Crystal & Symmetry & Case & Functional & Allen-Dynes logarithmic average frequency ω$_{ln}$ (r2SCAN, any SOC correction included) [meV] & Defect-free London length λ$_L$ calculated with r2SCAN, including the spin-orbit correction if any [nm] & Intrinsic coherence length ξ$_0$ (r²SCAN, SOC-corrected where applicable) [nm] & λ⟨ω²⟩ (r2SCAN, with any SOC correction) [meV²] & Thermodynamic critical field μ₀H_c(T = 0 K) [mT] \\
\hline
Sc$_4$S$_3$ & R-3m, no. 166 & spin-orbit: if heavy & DFT-r2SCAN & 19.2 & 93 & 2009 & 196 & 1 \\